Calculations on a surface Si atom (bonded to 3 Co and 2 Si, and to N of the adsorbate; level with the adsorbate-free surface's top heavy atom; one of 2 alike) beside reacted Sn(NMe2)4 (split into C6H18N3Sn (on Co and Si) and C2H6N (on Si)) on clean CoSi2(111) surface with Si–Co–Si trilayer termination (at a coverage of 0.91/nm²) with r2SCAN on r2SCAN+rVV10 geometries (remark: other products may be lower) yield a Q_Bader of Si (ground state) of 0.96 e and a Q_Bader of Si (final state, incl. core-hole charge) of 0.09 e. With r2SCAN on r2SCAN+rVV10 geometries, we obtain for a Si atom (in C4H13NSi2; bonded to N and 2 C, and to Ir of the surface; one of 2 alike) of reacted SiMe3(NHSiMe3) (split into C4H13NSi2 (on Ir) and 2 × CH3 (on Ir)) on bare Ir(111) (coverage 0.98 per nm²) (remark: other products may be lower) a Q_Bader of Si (ground state) of 2.62 e, a Q_Bader of Si (final state, incl. core-hole charge) of 1.68 e and an adsorbate Bader electron gain in the core-hole state (overstates charge transfer) of 1.24. With r²SCAN, we obtain for F on O's site in ZrSiO4 in I41/amd (charge +1) an atoms-in-molecules (AIM) charge of one silicon atom 1.7 Å from the defect's center of 3.19 e, an atoms-in-molecules (AIM) charge of one zirconium atom 2.3 Å from the defect's center of 2.74 e, an atoms-in-molecules (AIM) charge of one oxygen atom 2.4 Å from the defect's center of -1.50 e, an atoms-in-molecules (AIM) charge of one zirconium atom 2.5 Å from the defect's center of 2.75 e, an atoms-in-molecules (AIM) charge of one oxygen atom 2.6 Å from the defect's center of -1.49 e and a mean QTAIM charge q(O) of 2 atoms 2.7 Å from the centre of the defect of -1.49 e. Calculations on Re on Si's site in beta-Si3N4 in P63/m (charge -1, atom: Si with 4 N at 1.66 to 1.76 Å, 3.0 Å from the defect) with r²SCAN yield a QTAIM atomic charge of Si in the ground state of 3.09 e and a Si Bader charge variation ΔQ with respect to the perfect lattice of 0.01 e.